Computed values

When tetragonal BeCN<sub>2</sub> (I-4m2, no. 119) is calculated with HSE06 hybrid DFT, the calculated bandgap is 5.01 eV.